{"formula": "amorphous HfO2 with 6.7 OH per 100 Å² of surface", "case": "reaction C2F3O2* + H2O → CF3COOH + OH* at a full inhibitor layer of CF3COOH (bound by CF3COOH + OH* → C2O2F3* + H2O; 4.2 per nm²), lateral cell area: 1.19 nm²", "xc": "rev-vdW-DF2//r²SCAN+rVV10", "remark": "r2SCAN+rVV10 missed its lab check on layers' densities and losses; one patch of a glass that a learned potential made", "ΔE, separated reactants → adsorbed products [eV]": 0.31, "net reaction energy with reactants and products at infinite separation [eV]": 0.92}
{"formula": "clean (110) facet of W", "case": "reaction WF6 → WF5* + F* at a full inhibitor layer of bis(dimethylamino)dimethylsilane (bound by SiMe2(NMe2)2 → SiC4H12N* + C2H6N*; 1.3 per nm²), lateral cell area: 1.48 nm²", "xc": "r²SCAN+rVV10", "remark": "not checked against measurements; other bonds change too; the inhibitors move aside, over an unknown barrier", "ΔE, separated reactants → adsorbed products [eV]": -3.75}